DFT results

fluorinated monoclinic ZrO2(-111), with 18.0 F per nm², band of the Zr-F stretch of F bonded to two Zr (mixed with the antisymmetric Zr-F stretch of F bonded to three Zr; the higher in wavenumber of 2 such; 8 modes per cell), 1.3 nm² surface cell; DFT-PBEsol (remark: not checked against measurements; less sure, as it couples to atoms that were held; rough, from few k-points); infrared band strength per cell, summed over the two in-plane axes: 740 km/mol
hydroxylated m-HfO2(-111) with 2.3 terminal and 2.3 bridging OH groups per nm², band of the S-C stretch of CH2 bonded to C and S (one mode per cell) at the reacting site after the step OH* + EtSH → SEt* + H2O, 1.3 nm² surface cell; r2SCAN+rVV10 (remark: not checked against measurements; the product may have lower forms); out-of-plane IR intensity per cell: 0.1 km/mol
bare α-Al2O3(0001), band of the antisymmetric C-H stretch of CH3 bonded to N (mixed with the antisymmetric C-H stretch of CH3 bonded to Si; the higher in wavenumber of 2 such; 2 modes per cell) at the reacting site after the step SiMe2(NMe2)2 → SiMe2(NMe2)* + NMe2*, 1.4 nm² cell; r2SCAN+rVV10 (remark: not checked against measurements; other bonds also changed, which the equation doesn't show; the product may have lower forms); out-of-plane IR intensity per cell: 0.1 km/mol
bare Mo(110) surface, band of the C-H stretch of CH3 bonded to Ga and Mo (the higher in wavenumber of 2 such; one mode per cell) at the reacting site after the step GaMe3 → GaMe2* + Me*, 1.1 nm² surface cell; DFT-PBEsol (remark: not checked against measurements; the product may have lower forms); out-of-plane IR intensity per cell: 1.2 km/mol
α-cristobalite SiO2(101) surface with 4.9 single silanol groups per nm², band of the bend of OH bonded to Si (the lower in wavenumber of 2 such; 2 modes per cell) at the reacting site before the step Ta-O-H* + HfCl4 → Ta-O-HfCl3* + HCl (earlier: TaCl5 binds at O-H and loses Cl as HCl, then H2O replaces the grafted group's Cl with OH, releasing HCl (four times)), 1.6 nm² surface cell; r2SCAN+rVV10 (remark: not checked against measurements); out-of-plane IR intensity per cell: 3.4 km/mol
H/Si0.5Ge0.5(100)-(2×1) with two H per dimer (one on each atom), band of the bend of GeH bonded to three Si (2 modes per cell) at the reacting site after the step Si-H* + MoO2Cl2 → Si-MoO2Cl* + HCl, 1.2 nm² surface cell; r2SCAN+rVV10 (remark: not checked against measurements; one random arrangement of the alloy; the product may have lower forms); out-of-plane IR intensity per cell: 0.0 km/mol
a-InGaZnO4 (6.9 OH/nm²), band of the antisymmetric W-O stretch of O bonded to Ga and W (mixed with the Ga-O stretch of O bonded to Ga and W; one mode per cell) at the reacting site after the step O-H* + O-WF5* → (O)2WF4* + HF (earlier: WF6 binds at O-H and loses F as HF), 1.2 nm² surface cell; r2SCAN+rVV10 (remark: not checked against measurements; one small patch, and a learned potential made the glass; the product may have lower forms); out-of-plane IR intensity per cell: 7.6 km/mol
H/Si(100)-(2×1) at 1 ML coverage (one H on each dimerized Si), band of the symmetric Ru-C stretch of CH bonded to two C and Ru (mixed with the motion of the slab's own bonds; one mode per cell) at the reacting site after the step Si-H* + Ru(EtCp)(dmpd) → Si-Ru(EtCp)* + Hdmpd (dmpd = 2,4-dimethylpentadienyl), 1.2 nm² surface cell; r2SCAN+rVV10 (remark: not checked against measurements; the product may have lower forms; less sure, as it couples to atoms that were held); out-of-plane IR intensity per cell: 2.3 km/mol
ruthenium(0001) carrying a quarter monolayer of oxygen in hcp hollows, (2×2), band of the rock of CH3 bonded to In (4 modes per cell) at the reacting site after the step InMe3 → InMe2* + Me*, 1.0 nm² surface cell; r2SCAN+rVV10 (remark: not checked against measurements; the product may have lower forms); out-of-plane IR intensity per cell: 31 km/mol
β-Si3N4(10-10) with NH2 and NH coverages of 4.5 and 4.5 nm⁻², band of the rock of CH3 bonded to N (the 2nd highest in wavenumber of 3 such; 3 modes per cell) at the reacting site after the step N-H* + Hf(NMe2)4 → N-Hf(NMe2)3* + HNMe2, 1.3 nm² surface cell; DFT-PBEsol (remark: not checked against measurements; the product may have lower forms; rough, from few k-points); infrared band strength per cell, summed over the two in-plane axes: 55 km/mol
adsorbate-free Si0.25Ge0.75(001)-2×1, band of the antisymmetric deformation of GeH3 bonded to Si (2 modes per cell) at the reacting site after the step GeH4(g) → GeH3* + H* (at the two atoms of one dimer (bare Si and bare Si)), 2.5 nm² surface cell; DFT-PBEsol (remark: not checked against measurements; the product may have lower forms); out-of-plane IR intensity per cell: 1.3 km/mol
bare GaN(10-10), band of the antisymmetric C-H stretch of CH3 bonded to Si (the 3rd highest in wavenumber of 3 such; 2 modes per cell) at the reacting site after the step SiMe3(NMe2) → SiMe3* + NMe2*, 1.0 nm² surface cell; rev-vdW-DF2 (remark: not checked against measurements; the product may have lower forms); out-of-plane IR intensity per cell: 8.2 km/mol
(110) face of zinc-blende ZnS covered with one H2S per outermost zinc atom, with one in three molecules dissociated into SH and H, band of the wag of SH2 bonded to Zn (mixed with the rock of SH2 bonded to Zn; the higher in wavenumber of 2 such; one mode per cell) at the reacting site before the step S-H* + SiMe3(NMe2) → S-SiMe3* + HNMe2, 1.2 nm² surface cell; r2SCAN+rVV10 (remark: not checked against measurements); out-of-plane IR intensity per cell: 0.0 km/mol
(OH + H)/AlN(10-10) at full coverage (one OH atop each surface Al, one H atop each surface N), band of the N-H stretch of weakly hydrogen-bonded NH bonded to three Al (the lower in wavenumber of 2 such; one mode per cell) at the reacting site after the step O-H* + MoO2Cl2 → O-MoO2Cl* + HCl, 0.9 nm² surface cell; DFT-PBEsol (remark: not checked against measurements; the product may have lower forms; rough, from few k-points); infrared band strength per cell, summed over the two in-plane axes: 120 km/mol
hydroxyl-covered (0001) facet of hexagonal-phase La2O3 (10.0 OH/nm²), band of the bend of OH bonded to three La (mixed with the bend of OH bonded to two La; the 3rd highest in wavenumber of 3 such; 5 modes per cell) at the reacting site before the step O-H* + MoO2Cl2 → O-MoO2Cl* + HCl, 1.2 nm² surface cell; r2SCAN+rVV10 (remark: not checked against measurements; one of several forms of this termination; less sure, as it couples to atoms that were held); out-of-plane IR intensity per cell: 21 km/mol
bare W(110) surface, band of the C-H stretch of CH3 bonded to N (the higher in wavenumber of 2 such; 2 modes per cell) at the reacting site after the step SiMe3(NMe2) → SiMe3* + NMe2*, 1.1 nm² surface cell; DFT-PBEsol (remark: not checked against measurements; the product may have lower forms); out-of-plane IR intensity per cell: 41 km/mol